We ran PBE0-D3(BJ)//ωB97X-D3(BJ) on the gas-phase dissociative ionization e⁻ + ZnCl(OPh) → ZnCl⁺ + OPh + 2 e⁻ (remark: not checked against measurements) and found that its 0 K thermochemical threshold energy is 11.72 eV.
We ran r2SCAN on an O atom (bonded to 3 In and 1 Ga; 3.59 Å from the defect) at interstitial H (charge -1; as a hydroxyl; nearest metals In at 2.7 Å, In at 2.8 Å, In at 2.8 Å, Ga at 2.8 Å and Ga at 2.9 Å) in amorphous InGaZnO4 of low density (4.75 g/cm³) (remark: not checked against measurements; a learned potential made the glass; it may ionize in a larger cell; metals trap two of the electrons, and in HSE06 such forms are almost never as stable as charge +1; includes a lasting rearrangement of the glass; without the cell's charged background, about 0.2 eV higher per unit of positive charge; with the core hole its sign may differ) and found that its O 1s binding energy shift without final-state effects, relative to the O average in the defect-free film is -0.07 eV and its change in the atom's initial-state O 1s binding energy on introducing the defect is 0.18 eV.
When the substitutional Al-Cl pair (both on Cu sites) in Cu (Fm$\bar{3}$m) (108-site supercell, 2.94 Å apart, on lattice sites 2.53 Å apart, sharing no host neighbours) is calculated with r2SCAN, the d$_{min}$(Cl-Cu) is 2.36 angstrom and the Cl off-site displacement is 0.32 angstrom.
We ran LDA on Pca2₁ ZrO$_2$ with 12.5% Al on cation sites and 6.25% F on anion sites (cell and ions relaxed to zero stress, single Zr$_{28}$Al$_4$O$_{60}$F$_4$ SQS cell, single-domain state, 1 along the long axis, 3 along P measured from the fluorite phase) (remark: not checked against measurements; the polar phase is strongly distorted; a more distorted form of the stress-free polar phase is lower) and found that its elastic constant C$_{11}$ is 254 GPa, its elastic constant C$_{22}$ is 356 GPa, its elastic constant C$_{33}$ is 367 GPa, its elastic constant C$_{23}$ is 126 GPa, its elastic constant C$_{13}$ is 79 GPa and its elastic constant C$_{12}$ is 97 GPa.
When one He atom in amorphous SiOCN with 11% H (modelled as Si40O40N18C10H14) is calculated with r²SCAN+rVV10 (remark: not checked against measurements; the glass is a bond-switching model), the median lowest-site insertion energy E$_{ins}$ (5 cells, free-gas reference, negative = bound) is -0.04 eV and the zero-point-corrected solution energy at the lowest-energy site (gas-phase reference, negative when bound, median over 5 cells) is -0.03 eV.
We ran r²SCAN on HSE06 geometries on interstitial Ta in beta-Si3N4 (P63/m) (charge +2, spin 3/2, about S6 symmetry, nucleus: Ta with 6 N at 2.37 Å, part of the defect and with the most spin) and found that its N↑ − N↓ in the atom's Voronoi cell is 2.225 electrons.
When the dissociation of gas-phase CdH⁺ into Cd⁺ and H is calculated with ωB97M-V//ωB97X-D3(BJ) (remark: not checked against measurements), the dissociation energy (T = 0 K) is 2.13 eV.
When the Si vacancy in zircon (ZrSiO$_4$) (charge -4, atom: O with 2 Zr at 1.90 to 2.01 Å, 1.8 Å from the defect) is calculated with PBEsol ΔSCF on r²SCAN geometries (remark: such values missed their lab check), the O 1s core-electron binding energy shift (ΔCEBE) relative to the pristine lattice is -3.12 eV.
We ran RPBE-D3//r²SCAN+rVV10 on ZrCp(NMe2)3 adsorbed on dried amorphous SiO2, with strained, exposed Si and 1.4 free OH per nm² (coverage 0.69 per nm², intact) (remark: the same calculation in r2SCAN+rVV10 missed its lab check; partly dissociated, with a bond stretched by over 18%; one small patch, and a learned potential made the glass; the surface is metastable, as it has a lower form; at best metastable, as a reacted form is lower in r2SCAN+rVV10) and found that its adsorption energy (negative if bound) is -3.00 eV.
When the dissociation of adsorbed Co(CH$_3$NC(CH$_3$)NCH$_2$) into adsorbed Co and adsorbed CH$_3$NC(CH$_3$)NCH$_2$ on Al/Co-terminated CoAl(110) is calculated with rev-vdW-DF2 (remark: this method missed its lab check; the program warned about an electronic state), the activation energy (E$_a$) relative to the adsorbed reactant state is 0.72 eV.
When substitutional F (F_Al) in the off-centre configuration in Ru$_2$Al$_3$ (I4/mmm) (2a sublattice of Al) is calculated with r2SCAN, the defect relaxation volume (245-site supercell) is 4.6 Å³, the nearest defect atom–Al distance is 1.89 angstrom, the displacement of the F defect atom from its site center is 1.44 angstrom and the Q$_{Bader}$(F), defect atom is -0.84 e.
We ran ωB97M-V/C-PCM//B3LYP-D4 with no outer waters on the complexation reaction [MoOF$_2$(OH)(H$_2$O)$_2$] + HF ⇌ [MoOF$_3$(H$_2$O)$_2$] + H$_2$O in aqueous medium (remark: not checked against measurements, and ωB97M-V/SMD's mean absolute error on binding constants is 8.1 log units; a structure keeps a stray imaginary mode) and found that its log K at 25 °C is 7.2.
We ran HSE06 (partly with r²SCAN force constants) + T-matrix and Boltzmann transport on As-site I in zinc blende GaAs (defect charge +2, concentration 1e20 cm⁻³, carrier-phonon scattering not included) (remark: the same calculation in r2SCAN missed its lab check on dopants that give free carriers) and found that its mode-averaged phonon scattering rate at 0.5 THz due solely to defect-induced mass disorder is 0.0059 ns⁻¹, its mode-averaged phonon scattering rate at 1 THz due solely to defect-induced mass disorder is 0.12 ns⁻¹, its mode-averaged phonon scattering rate at 1.5 THz due solely to defect-induced mass disorder is 1.1 ns⁻¹, its mode-averaged phonon scattering rate at 2 THz due solely to defect-induced mass disorder is 9.5 ns⁻¹, its mode-averaged phonon scattering rate at 3 THz due solely to defect-induced mass disorder is 6.4 ns⁻¹ and its mode-averaged phonon scattering rate at 4 THz due solely to defect-induced mass disorder is 3.0 ns⁻¹.
When Ru(10$\bar{1}$1): CCHCHC* → 2 CHC* is calculated with r²SCAN+rVV10//rev-vdW-DF2 (remark: not checked against measurements), the reaction energy at infinite separation of the adsorbed species is 0.11 eV.
When a short-circuited W(110)/Hf$_{0.5}$Zr$_{0.5}$O$_2$(001)/W(110) capacitor with a polar Pca2_1 film (8 cation planes thick, ordered alloy, bcc W strained to fit the film, abrupt single-domain model, polarization counted from cubic fluorite, with W in place of all the outermost cations and 1 O added for each outermost cation at its top interface, polarized away from the top interface) is calculated with PBEsol with a finer k-mesh on r²SCAN+rVV10 geometries (remark: the same calculation in HSE06 missed its lab check; the film became distorted at an interface), the electron Schottky barrier height with polarization pointing away from the interface is 1.99 eV, the conduction-band offset from the electrode Fermi level (P toward the interface) is 1.74 eV, the hole Schottky barrier height with polarization pointing away from the interface is 2.09 eV and the hole Schottky barrier height with polarization pointing toward the interface is 2.34 eV.
We ran binary-encounter-Bethe (BEB) theory on Hartree-Fock orbitals with an ωB97M-V threshold on gaseous MoFCl3 (name: trichlorofluoromolybdenum) (remark: not checked against measurements; Hartree-Fock's electronic state may differ from DFT's) and found that its total ionisation cross section σ$_{ion}$ for 10 eV electrons is 0.0822 Å², its total ionisation cross section σ$_{ion}$ for 12 eV electrons is 0.343 Å², its total ionisation cross section σ$_{ion}$ for 15 eV electrons is 1.21 Å², its total ionisation cross section σ$_{ion}$ for 20 eV electrons is 4.25 Å², its total ionisation cross section σ$_{ion}$ for 30 eV electrons is 8.65 Å² and its total ionisation cross section σ$_{ion}$ for 50 eV electrons is 12.4 Å².